First-principles data

Task: estimate the PBEsol result for Co1 Ge1 Ru1 Ti1 in F-43m.
Answer: compression modulus 226 GPa

Task: estimate the r²SCAN result for Co2 Ge1 P1 Sr1 in I4mm.
Answer: calculated VBM–CBM gap 0.00 eV

Q: What does r²SCAN-L give for neutral carbon in an interstitial position (C_i) in Al7 Au1 in Fm-3m (64-atom simulation cell)?
A: The DOS within ~0.4 eV of EF is 0.355 states/eV per atom.

Q: What does r²SCAN give for Bi4 La16 Sb11 Si1 in I-42m?
A: The lattice parameter a is 9.291 Å and the lattice constant c is 26.27 Å.

Task: estimate the PBEsol result for the (101) surface of Ta2Sn in I4/mmm (9.8 Å film).
Answer: γ_surf 2.57 J m⁻²

Q: What does r²SCAN give for a neutral Mg vacancy (site 2 of 3) in SrMg5 in P4/mmm (54-atom cell)?
A: The mean outward NN displacement Δr around the defect is -0.217 Å and the max. displacement of host atoms is 0.241 Å.

Task: estimate the TPSS result for H2 I4 La1 Sc1 in C2/m (remark: doubtful: it includes the strain energy of another functional's geometry).
Answer: mixing energy relative to LaHI2 and ScHI2 in the P63/mmc structure 29.05 meV per atom

Q: What does MACE-MPA-0 (machine-learned potential) give for titanium at the silicon position (TiSi) in orthorhombic CZSiS (1/4 substitution)?
A: The substitutional energy is -1.55 eV.

Task: estimate the r²SCAN+rVV10 result for the (10-11) surface of Cu5Al2 in R-3m (11.5 Å film) (remark: doubtful: a label or description may not fit the structure that was computed).
Answer: work function Φ 4.41 eV

Task: estimate the r²SCAN+D3(BJ)-ATM result for niobium at the osmium position (NbOs) in F6 Os1 Zn1 in R-3 (1/4 substitution).
Answer: total spin magnetic moment of the cell 5.001 Bohr magnetons

Task: estimate the r²SCAN+SOC result for the (110) surface of Ta3W4Mo in P4/mmm (4.5 Å film).
Answer: DOS within ~0.2 eV of EF 1.300 states/eV per atom

Task: estimate the r²SCAN+D3(BJ) result for chlorine at the carbon position (ClC) in aluminium tetraoxycarbide (Al4CO4) in Cmc2_1 (1/4 substitution).
Answer: substitutional energy 3.21 eV